Simulation summary

## Cs2Cu3NiF10 in P-1
r²SCAN+U results
heat of formation: -2.26 eV per atom

## ScPd8In2 in C2/m
DFT-r2SCAN results
heat of formation: -0.59 eV per atom

## cubic Y$_{12}$Ni$_6$Pb in Im-3, cubic
DFT-r2SCAN results
heat of formation: -0.37 eV per atom

## monoclinic Ti$_4$V$_2$C$_3$As$_3$ in C2/c, monoclinic
DFT-r2SCAN results
heat of formation: -0.89 eV per atom

## trigonal Sn$_2$TeS$_6$ in P-31m, trigonal
r²SCAN+rVV10 results
heat of formation: -0.31 eV per atom

## Rb3Zn2VF9 in P-3m1
r²SCAN+U results
heat of formation: -2.91 eV per atom

## rhombohedral PdZrF$_6$ in R-3, rhombohedral
DFT-r2SCAN results
heat of formation: -3.02 eV per atom

## cubic In$_7$Bi in Fm-3m, cubic
DFT-r2SCAN results
heat of formation: 0.03 eV per atom